DFT results

At the HSE06 on r2SCAN+rVV10 geometries level, t-HfO₂:Er (P42/nmc) with 18.8% Er on the cation sublattice and 4.69% charge-compensating V_O on the O sublattice (relaxed lattice parameters and positions (zero stress), one Hf₂₆Er₆O₆₁ SQS, no configurational averaging) (remark: the same calculation in r2SCAN+rVV10 missed its lab check; the polar phase is strongly distorted; the tetragonal cell is distorted, and is tetragonal only on average; nearer to cubic than to tetragonal) shows an energy difference from the polar Pca2_1 phase, E − E(Pca2_1) of -47.1 meV per formula unit.
At the r2SCAN level, an O atom (bonded to 3 In; 3.08 Å from the defect) at an O vacancy (charge +2; the missing O was bonded to 2 In and 2 Zn; nearest metals In at 2.5 Å, Zn at 2.6 Å, Zn at 2.6 Å, Zn at 2.6 Å and In at 2.7 Å) in amorphous phase of In-Ga-Zn-O with 5:1:6 cation stoichiometry (remark: not checked against measurements; a learned potential made the glass; without the cell's charged background, about 0.2 eV higher per unit of positive charge; with the core hole its sign may differ) shows an O 1s binding energy shift without final-state effects, relative to the O average in the defect-free film of 0.38 eV and an initial-state contribution to the O 1s binding energy shift, referenced to the same atom with no defect present of 0.39 eV.
At the r2SCAN+rVV10 level, a free-standing (001) film of 2 cation layers cut from antipolar orthorhombic (Pbca) Hf0.5Zr0.5O2 (indexed on a 10.0 × 5.2 × 5.1 Å cell, Hf and Zr in alternate planes, bare) (remark: not checked against measurements; the film left that phase as it relaxed, and what it became depends on the search) shows an excess stress per surface in the direction of the 5.24 Å cell edge (positive values tensile) of 1.98 N/m, a half the slab's total excess 2D stress perpendicular to the 5.24 Å lattice vector (tensile positive) of 0.65 N/m and an excess shear stress per face along the 5.24 Å cell edge (absolute value) of 2.55 N/m.
According to PBEsol, the point defect Ti_Si in tetragonal Si2 W1 [I4/mmm] (remark: not checked against measurements) has a ΔEf relative to the most stable Ti site (W-rich limit set by E_f = 0 for a native defect) of 0.00 eV, a ΔEf relative to the most stable Ti site (Si-rich limit set by E_f = 0 for a native defect) of 5.56 eV and a formation energy relative to the most stable Ti site, at the midpoint of the chemical potential range of 1.62 eV.
According to r2SCAN, an In atom (bonded to 5 O; to 6 O without the defect; 3.84 Å from the defect) at an O vacancy (charge +2; the missing O was bonded to 3 In; nearest metals In at 2.5 Å, In at 2.9 Å, In at 3.2 Å, In at 3.6 Å and In at 3.8 Å) in amorphous In₂O₃ (remark: such values missed their lab check, which had only other elements; a learned potential made the glass; includes a lasting rearrangement of the glass) has a quadrupole coupling constant C_Q of ¹¹⁵In of -211 MHz and an electric-field-gradient (EFG) asymmetry η of 0.24.
According to DD-PBE0, interstitial O₂ in a-InGaZnO with In:Ga:Zn = 10:1:1 (cavity-adjacent position occupied in the 0 charge state by spin-triplet O₂, both O atoms uncoordinated by metal, εF at the CBM, chemical potential taken from O₂ gas) (remark: a learned potential made the glass; not checked against measurements, and a related check on crystals missed; without dispersion; one site in one model; includes a lasting rearrangement of the glass) has an energy of formation for charge state -2 of 0.10 eV.
At the transition-state theory on optB88-vdW//r2SCAN+rVV10 level, the reaction [C5H7O2]* + Mo(NMe2)4 → NMe2* + [C5H7O2]Mo(NMe2)3* (Mo(NMe2)4 = tetrakis(dimethylamido)molybdenum) at a full inhibitor layer of acetylacetone (enol) (bound by Hacac → C5H7O2* + ½ H2; 3.3 per nm²), less one molecule per cell, on clean molybdenum (110) surface (supercell area 1.54 nm², p_gas = 10 Pa) (remark: not checked against measurements; an unconfirmed saddle; the product can fall back, so it assumes a further step that takes 1 s; the reference layer relaxed to a lower form; with estimated vibrations) shows a log10(r_net / s⁻¹) per site at 150 °C, competing reactions neglected of -38.8, a log10(r_net / s⁻¹) per site at 250 °C, competing reactions neglected of -34.7 and a log10(r_net / s⁻¹) per site at 350 °C, competing reactions neglected of -31.9.
At the optB88-vdW//r2SCAN+rVV10 level, TiCl4 adsorbed on a full inhibitor layer of butanethiol (bound by BuSH → C4H9S* + ½ H2; 5.6 per nm²), less one molecule per cell, on TiN(100) (clean surface) (1.78 nm² supercell) (remark: not checked against measurements; its electronic state is in doubt; the reference layer relaxed to a lower form) shows an energy change on adsorption of the intact molecule (negative if bound) of -0.58 eV.
According to G0W0 from r2SCAN + r2SCAN relaxation energies, the point defect Tiᵢ in rhombohedral YOF [R3̄m] (remark: a lower state may be missing; less sure for a partly filled d or f shell; the host's gap may be too narrow; not converged with the cell's size; not checked against measurements) has a (1+/0) donor level above the valence band of 5.81 eV.
According to HSE06-D3(BJ)//r2SCAN+rVV10, the reaction HfCl4 → HfCl3* + Cl* at a full inhibitor layer of bis(dimethylamino)dimethylsilane (bound by SiMe2(NMe2)2 + H* → SiC4H12N* + C2H7N; 1.7 per nm²), less one molecule per cell, on a-HfO₂ (6.7 OH/nm²) (1.19 nm² supercell) (remark: not checked against measurements; one patch of a glass that a learned potential made) has a ΔETS (vs. separated reactants) of -2.14 eV, an Ea from the adsorbed state of 0.32 eV, a TS energy on the inhibited surface relative to that on the uninhibited surface, each at its best site of 0.23 eV and a reaction energy from the separated reactants to the adsorbed products of -2.49 eV.
According to HSE06 on HSE06+D3(BJ) geometries, a Hf atom (bonded to 6 O at 1.92 to 2.42 Å; 5.7 Å into the amorphous HfO2 from the interface) in a stack of a-HfO₂/1L-MoS₂ heterostructure (remark: one small model of the interface) has a q_Hf (IAO, ground state) of 1.51 e.
According to r2SCAN+rVV10, the reaction Si-O + HF → Si-F + H-O of one molecule with one Si-O bond in organosilicate glass (SiCOH) with CH3/Si = 1/3 (Si₃₀C₁₀O₅₅H₃₀ model) (site selected for a low-energy activated complex, Si–O distance 1.64 Å, first shell of 3 O and 1 C for the attacked Si and 2 Si for the leaving O, Si–O–Si = 124°) (remark: this method missed its lab check on reaction energies; the glass is a bond-switching model) has a ΔEr with respect to the isolated gas molecule and the empty glass host (exothermic if < 0) of -0.58 eV.
According to r2SCAN, a F_O-Zn_Al pair in alpha-Al₂O₃ [R3̄c] (in the q = 0 charge state) has an O Bader charge (mean of 3 atoms, 2.1 Å from defect centre) of -1.60 e, a QTAIM charge of a single O atom 2.2 Å away from the defect centre of -1.63 e, a QTAIM charge of a single Al atom 2.2 Å away from the defect centre of 2.53 e, a QTAIM charge of a single Al atom 2.3 Å away from the defect centre of 2.52 e, a QTAIM charge of a single O atom 2.7 Å away from the defect centre of -1.68 e and a QTAIM charge of a single Al atom 2.8 Å away from the defect centre of 2.53 e.
At the r2SCAN level, a metal with a share of the trapped electrons at an O vacancy (charge 0) in InGaZnO₄ (amorphous, low density, 5.24 g/cm³) (remark: such values missed their lab check; a learned potential made the glass; some sites aren't minima in HSE06; some sites include a lasting rearrangement of the glass) shows a mean absolute ⁶⁷Zn quadrupolar coupling constant C_Q over 15 sites where that atom is Zn of 31.7 MHz, a ⁶⁷Zn NMR quadrupolar coupling magnitude abs(C_Q), lowest of 15 Zn sites of 6.6 MHz, a maximum absolute nuclear quadrupole coupling constant C_Q of zinc-67 among 15 sites where that atom is zinc of 47.4 MHz, a 1σ width of the distribution of zinc-67 quadrupolar coupling (C_Q) magnitudes over 15 Zn sites of 11.4 MHz, a size of the quadrupole coupling C_Q of ⁶⁷Zn (mean over the 6 sites where it's bonded to 2 O) of 41.5 MHz and a size of the quadrupole coupling C_Q of ⁶⁷Zn (mean over the 8 sites where it's bonded to 3 O) of 24.3 MHz.
According to r2SCAN on HSE06 geometries, interstitial N in wurtzite AlN [P63mc] (charge +2, spin 1/2, about C1 symmetry, nucleus: N with 4 Al at 1.82 to 1.91 Å, 2.84 Å from the atom with the most spin) (remark: the sign means little, as η is near 1) has a ¹⁴N nuclear quadrupole coupling constant of 0.35 MHz.
At the ωB97M-V//ωB97X-D3(BJ) level, the unimolecular decomposition of isolated Si₂H₅Cl⁺ to H and a rearranged SiH₂ClSiH₂⁺ ion (parent molecule: chlorodisilane) (remark: not checked against measurements) shows a ΔE of dissociation at 0 K of 1.35 eV.
According to PBE0-D3(BJ)/SMD//B3LYP-D4, Si–N bond cleavage by HF together with H₃O⁺ in the silicon nitride cluster model Si(NHSiH₃)₂(OH)-NHSiH₃ in aqueous solution (associative route in 1 M pre-associated etchant with 3 extra explicit solvent waters) (remark: this method missed its lab check) has a Gibbs free energy of the reactant complex relative to the separated reactants at 25 °C of 5.7 kJ mol⁻¹, a G(TS1) − ΣG(isolated reactants) at 25 °C (Si–F bond formation and 2 H transfers) of 35.9 kJ mol⁻¹, a relative Gibbs energy of intermediate 1 (adduct, 25 °C, separated reactants = 0) of -9.6 kJ mol⁻¹, a G_rel of the 2nd TS (H transfer, 25 °C, reference: reactants at infinite separation) of -12.4 kJ mol⁻¹, a G(INT2, adduct) − G(separated reactants) at 25 °C of -24.9 kJ mol⁻¹ and a Gibbs free energy of TS3 (Si-N bond cleavage) relative to the separated reactants at 25 °C of -2.4 kJ mol⁻¹.
At the HSE06 level, the point defect Si_Hf in zircon-type HfSiO₄ (ground-state structure at each charge state q) (remark: the supercell may bias an open shell's anisotropy; not checked against measurements) shows an ε(0/-1) − E_VBM at ΔV/V = +1.5% (hydrostatic) of 4.936 eV, a defect level E(0/-1) − Ev in the most stable orientation, uniaxially stressed along [100] to -1% strain of 5.331 eV and a defect level E(0/-1) − Ev in the most stable orientation, uniaxially stressed along [100] to +1% strain of 5.026 eV.
According to PBE0-D3(BJ)/SMD//B3LYP-D4, the aqueous cleavage of the Si-O bond of SiF2-O in the ring SiF2O(SiH2O)3 (a cluster model of SiO2) by water (3 further explicit waters, in pure water, associative path) (remark: this method missed its lab check) has a Gibbs free energy of the reactant complex relative to the separated reactants at 25 °C of 21.0 kJ mol⁻¹, a Gibbs free energy of the first transition state (Si-O bond formation) relative to the separated reactants at 25 °C of 37.3 kJ mol⁻¹, a relative Gibbs energy of intermediate 1 (adduct, 25 °C, separated reactants = 0) of 21.3 kJ mol⁻¹, a G_rel of the 2nd TS (H transfer, 25 °C, reference: reactants at infinite separation) of 20.3 kJ mol⁻¹, a G(INT2, adduct) − G(separated reactants) at 25 °C of 18.6 kJ mol⁻¹ and a TS3 free energy vs. free reactants (H transfer with Si-O bond rupture, 25 °C) of 47.3 kJ mol⁻¹.
At the PBEsol ΔSCF on r2SCAN+rVV10 geometries level, a surface Si atom (bonded to 3 O and C; 2.7 Å below the adsorbate-free surface's top heavy atom) beside reacted XeF2 (split into Xe (with no bond to the surface), CH3F (with CH3 from the slab, with no bond to the surface) and F (on Si)) on amorphous SiO2 with 4.1 Si-CH3 per nm² (coverage 0.69 per nm²) (remark: its lab check passed, but had no case like this; one small patch, and a learned potential made the glass; other products may be lower) shows a binding energy Eb of the silicon 2p3/2 level with respect to the vacuum level of the surface without adsorbates (calibrated to one measured line) of 107.38 eV and a Si 2p3/2 CLS relative to the substrate component of -0.45 eV.
According to HSE06-D3(BJ)//r2SCAN+rVV10, the etch step (*N)2(*NH)Si(NH2) + SF4(g) → (*N)2(*NH)SiF + SF3(NH2)(g) (SF4 replacing NH2) on NH₂/NH-terminated β-Si₃N₄(0001) (6.0 and 6.0 nm⁻², respectively) (1.50 nm² surface cell) (remark: not checked against measurements) has an adsorption energy of the unreacted molecule (negative = exothermic) of -0.54 eV, a ΔE_rxn (separated reactants → separated products) of -1.41 eV, a reaction energy before product desorption, relative to the separated reactants of -2.19 eV and a reaction energy of the product desorption step of 0.78 eV.
At the transition-state theory on HSE06-D3(BJ)//r2SCAN+rVV10 level, the reaction O-H* + MoO2Cl2 → O-MoO2Cl* + HCl at a full inhibitor layer of acetylacetone (enol) (bound by Hacac + OH* → C5H7O2* + H2O; 2.0 per nm²) on amorphous TiO2 with 4.1 OH per nm² (1.46 nm² cell, gas at 10 Pa) (remark: not checked against measurements; from a constrained structure, not a true saddle; one patch of a glass that a learned potential made; the products lie above the transition state; with estimated vibrations) shows a log10(r_net / s⁻¹) per site at 250 °C, competing reactions neglected of 4.2.
According to detailed balance with unit sticking on r2SCAN+rVV10//rev-vdW-DF2, CH3CH2CH2CH3 adsorbed on Si-terminated CoSi2(111) (remark: the same calculation in rev-vdW-DF2 missed its lab check on binding energies) has a log10 of the desorption rate constant in s⁻¹ at 200 °C of 12.1, a log10 of the desorption rate constant in s⁻¹ at 300 °C of 12.6 and a log10 of the desorption rate constant in s⁻¹ at 400 °C of 13.0.
At the rev-vdW-DF2 level, the formation of CH* and adsorbed atomic carbon from CHC* on silicon-terminated IrSi(011) in the b < a < c cell setting (remark: the barrier may be too low, as DFT didn't follow the whole path) shows a C–C distance at the transition state (breaking bond) of 2.64 Å, an imaginary frequency of the transition state (magnitude, rigid slab) of 217 cm-1, a net Bader charge of the adsorbate at the transition state of -1.15 e and a zero-point energy correction to the forward activation energy of -0.10 eV.
At the rev-vdW-DF2 on r2SCAN+rVV10 geometries level, one Ne atom in a-ZrO₂ (lowest-energy interstitial site of one cell, centre 2.28 Å from the nearest pristine host atom, shortest contact with the host Ne···O 2.48 Å) (remark: not checked against measurements; a learned potential made the glass) shows an insertion energy (from the gas phase, negative when bound) of 0.44 eV.
At the RPBE//rev-vdW-DF2 level, the reaction Ru(Me-amd)2* → Ru(Me-amd)* + Me-amd* on Ru/Si-terminated CsCl-type RuSi(110) (Me-amd: N,N'-dimethylacetamidinate) (remark: the barrier may be far too high, as the path may not begin at the reactant's lowest pose) shows an activation energy (Ea) relative to the adsorbed reactant state of 0.64 eV.
At the PBEsol (partly with r2SCAN force constants) + T-matrix and Boltzmann transport level, the point defect Ca_C in β-SiC (charge state +3, 1 unpaired electron, off-center Ca, free-carrier scattering neglected, defect concentration 1×10²⁰ cm⁻³) (remark: the same calculation in r2SCAN missed its lab check on dopants that give free carriers; the defect's scattering is probably a little low; leaves out scattering by the defect's spin or reorientation; may not be converged in the phonon mesh; from a small supercell, whose images affect the defect strongly) shows a relative lowering of the 300 K lattice thermal conductivity of 67 % and a Δ(1/κ) at 300 K of 4.2 m K/kW.
At the ωB97M-V/C-PCM//B3LYP-D4 level, aqueous-phase scission of the germanium–sulfur bond in GeH₂(OH)-SGeH₃ (a molecular model for GeS₂) by the OH⁻ ion (extra explicit waters: 3, etchant: 1 M, mechanism: associative) (remark: this method missed its lab check; the change with temperature is unreliable) shows a log₁₀(k_TST/s⁻¹) per bond (80 °C, [etchant] = 1 M) of 6.9.
At the ωB97M-V//ωB97X-D3(BJ) level, the gas-phase dissociative ionization e⁻ + SiH2(thf) → SiH2⁺ + THF + 2 e⁻ (thf: tetrahydrofuran) (remark: not checked against measurements) shows a thermodynamic threshold (T = 0 K) of 9.98 eV.
At the r2SCAN+rVV10 level, a neutral N atom on Si's site in H-covered Si(001)-2×1 (2.36 nm² cell) shows a mean length of the N atom's bonds to the host (in the ninth atomic layer) of 1.85 Å and a mean length of the N atom's bonds to the host (in the top atomic layer, without that site's H) of 1.81 Å.
At the rev-vdW-DF2 level, the reaction SiH3Cl* → SiH3* + Cl* on Si-terminated ZrSi2(021) (axes c < a < b) (remark: this method missed its lab check; DFT didn't follow the whole path) shows an activation energy (Ea) relative to the adsorbed reactant state of 0.14 eV and a TS energy vs. gas-phase reactant of -0.36 eV.
According to rev-vdW-DF2, the reaction Ru(C2H5)(Cp)* → Ru(Cp)* + C2H5* on Ru(10-11) (remark: this method missed its lab check; the barrier may be far too high, as the path may not begin at the reactant's lowest pose) has an activation energy (Ea) relative to the adsorbed reactant state of 0.76 eV.